Simulation summary

Within RPBE, TaWB (Cmcm, #63) is found to have an adsorption energy of CO calculated with the RPBE functional of -1.093 eV.

a (100)-oriented HfMoAl surface (Amm2, #38) was studied in RPBE, where its adsorption energy of CO calculated with the RPBE functional equals -2.085 eV.